Compound & Case & Method & Remark & Bond length d(Mo-O) [Å] & Smallest bonded Mo–Mo distance [Å] & d$_{max}$(Mo–Mo) [Å] & Bond length between surface Mo and adsorbate Cl [Å] \\
\hline
Mo(110)-(2×1) with 0.5 ML of O in threefold hollow sites & surface Mo atom (bonded to O and 10 Mo, and to Cl of the adsorbate; 1.1 Å below the adsorbate-free surface's top heavy atom; one of 2 alike) beside reacted Si(nPr)Cl3 (split into C3H7Cl2Si (on O) and Cl (on Mo)), surface coverage 0.89 nm⁻² & r2SCAN+rVV10 & other products may be lower & 2.07 & 2.61 & 3.23 & 2.64 \\